| formula | space group | system | functional | remark | vacuum work function [eV] | experiment |
|---|---|---|---|---|---|---|
| B2 Fe1 Ni1 | Pmn2₁, no. 31 | (100) face, 6.1 Å thick film | DFT (PBEsol) | doubtful | 5.2 | - |
| CaGa3Si | I4mm | (100) surface, 6.8 Å film | PBE+D3 | - | 4.0 | - |
| C2 Nb1 Ta1 | R3̄m, no. 166 | (112̄0) face, 9.4 Å thick film | DFT (PBEsol) | - | 4.0 | - |
| Se1 Ti1 | Pnma, no. 62 | (010) face, 6.8 Å thick film | DFT (PBE) | - | 4.0 | - |
| CsCl-type MnV | - | (110) face, 8.0 Å thick film | DFT (PBEsol) | doubtful | 4.9 | - |
| Rh1 Si1 | - | (010) surface slab, ~9 Å thick, outermost Rh replaced by Co | DFT (PBE) | - | 4.7 | - |
| Cr | Im3̄m, no. 229 | (001) face, 5.6 Å thick film | DFT-LDA | doubtful | 4.0 | Cr (Im-3m): work function = 4.38 eV (298 K, surface abraded in Ar, relative to Hg at 4.52 eV, contact potential difference) |
| C5 Ta2 Zr3 | R3̄m, no. 166 | (100) face, 5.6 Å thick film | r2SCAN meta-GGA | - | 4.8 | - |
| ZrWN2 | P-6m2 | (11-20) surface, 5.5 Å film | DFT (PBE) | - | 3.2 | - |
| Ga1 Pt1 | - | (001) surface slab, ~8 Å thick, outermost Pt replaced by In | r2SCAN meta-GGA | - | 4.2 | - |
| Mo1 Ta1 | Cmmm, no. 65 | (100) face, 8.1 Å thick film | DFT (PBE) | - | 3.9 | - |
| Cu1 Sn1 | - | (101̄0) surface slab, thickness ≈ 7 Å | r2SCAN meta-GGA | - | 4.3 | - |
| InBi | P4/nmm | (100) surface, 14.7 Å film | WC | - | 4.1 | - |
| C1 N1 Nb1 Ti1 | P4/mmm, no. 123 | (110) face, 8.7 Å thick film | DFT (PBEsol) | - | 3.4 | - |
| cubic ZrC | - | (001) face, 7.0 Å thick film | r2SCAN meta-GGA | - | 3.7 | ZrC (Fm-3m): work function = 3.8 eV |
| Bi1 Br4 O4 Sb3 | - | lead atom occupying an antimony lattice site (site 2 of 2) in a sheet, sublattice concentration 1/6 | r2SCAN+rVV10 | doubtful | 6.8 | - |